alpha-cristobalite SiO₂ (101) surface, single silanol coverage 4.9 /nm², reaction O-Mg(C5H5)* + H2O + H2O → O-Mg(OH)* + CpH + H2O (co-reactant's ligand exchange; following O-H* + MgCp2 → O-Mg(C5H5)* + CpH; the grafted Mg is bonded to one O and one OH of the surface), periodic surface cell, 1.63 nm² by RPBE//r²SCAN+rVV10 (remark: r2SCAN+rVV10 missed its lab check on barriers) => activation barrier (from the adsorbed state) 1.03 eV, transition-state energy (relative to the separated reactants) 0.02 eV, reverse barrier (from the adsorbed products) 0.77 eV, overall barrier (largest rise from any state to a later one, desorption included) 1.03 eV
Cl-terminated Si(111), reaction GeCl2(g) + Cl* → GeCl3* (insertion in a surface bond) at a surface Si atom, slab area 1.15 nm² per cell by r²SCAN+rVV10 (remark: not checked against measurements) => activation barrier (from the adsorbed state) 1.45 eV, transition-state energy (relative to the separated reactants) 1.13 eV, reverse barrier 0.73 eV, overall barrier (largest rise from any state to a later one) 1.45 eV